First-principles data

[HSE06] SrCuSF [P4/nmm], (101) surface, ending in Sr over CuF, from the bulk band edges: electron affinity = 0.14 eV
[HSE06] Nb2Ir2InSb [I-42d], (001) surface, ending in Nb2InSb over 2 Ir, from the bulk band edges: electron affinity = 3.61 eV
[r2SCAN with HSE06 band edges] ordered TiRhSb₀.₅As₀.₅ [Pm, No. 6], C(As), Wyckoff position 1a (0.25, 0, 0.24) (remark: further charges may be stable): transition level above valence band (+1/-1) = 0.21 eV, transition level below conduction band (+1/-1) = 1.28 eV
[r2SCAN] half-Heusler ScNiSb, Va(Ni)×, Ni-rich: defect formation energy = 1.03 eV